InGaZnO$_{4}$ in a low-density amorphous state at 5.53 g/cm³, O atom (bonded to 2 In and 1 Ga at 1.84 to 2.13 Å), defect-free, melt-quenched sample 4 | LAK on r2SCAN geometries (remark: such values missed their lab check; a learned potential made the glass) | electric quadrupole coupling constant C_Q of the O-17 nucleus: 4.26 MHz